Formula; Case; Method; Remark; Mean effective coordination number of In; Mean bond length of In [Å]; Mean Bader charge of In [e]; Shortest distance from In to In [Å]; Shortest distance from In to O vacancy [Å]; Mean change in the bond vectors far from the dopants [Å]
Pca2_1 HfO2 (100) slab in vacuum (6 cation layers); Ps ∥ c, clean 1×2 surface supercell, 2 In_Hf and 1 V_O per 51 Å² cell, placed in the central layers; r²SCAN+rVV10; "not checked against measurements; the doped film is only metastable"; 5.6; 2.147; 1.96; 3.63; 2.18; 0.13